[PBEsol] monoclinic strontium gold bismuth oxide Sr₂AuBiO₆ (C2/m), +1.6% biaxial strain parallel to (010), zero out-of-plane strain: lowest optical phonon at the zone centre (negative if imaginary) = 65.39 cm⁻¹, mean electronic relative permittivity = 5.550, long-wavelength refractive index (mean over directions) = 2.356